| Crystal | Space group | System | Method | Remark | Result |
|---|---|---|---|---|---|
| AlSc2Mg | Fm-3m | - | HSE | - | calculated band-gap energy 0.00 eV |
| VInO4 | F-43m | - | GGA-PBEsol | - | ΔEf -1.98 eV per atom |
| AlRbCl6 | P1 | - | r²SCAN | - | volumetric mass density 2.015 g cm⁻³; average nearest-neighbour interatomic distance 2.287 Å; a-axis length 5.997 Å; unit-cell parameter b 6.676 Å; lattice parameter c 6.960 Å; average nearest-neighbor distance for chlorine atoms 2.121 Å |
| Al5Co | Pmmm | - | r²SCAN | - | softest optical mode frequency at q = 0 (negative if unstable) 122.5 1/cm |
| Zn2Cd2CaTe5 | R3m | uniaxial [0001] strain of +1.5%, laterally clamped | r²SCAN | - | calculated band-gap energy 1.13 eV |
| LuNi2Si2 | I4/mmm | +2% uniaxial strain along [100] | GGA-PBEsol | - | density of electronic states g(E) within roughly 0.2 eV on either side of the Fermi level 0.586 states/eV per atom; energy difference ΔE with respect to the unstrained lattice 3.183 meV/atom; applied uniaxial stress (σ > 0 for tension) 3.784 GPa |
| Sn2Ag2Ba | I4/mmm | +0.75% (100) biaxial strain | HSE | without LO-TO splitting | highest Γ-point phonon frequency 155 1/cm |
| pyrite-type SiN2 | - | uniaxially strained by +1% along [110] | r²SCAN+D3(BJ) | - | energy difference ΔE with respect to the unstrained lattice 1.891 meV/atom; applied uniaxial stress (σ > 0 for tension) 8.305 GPa |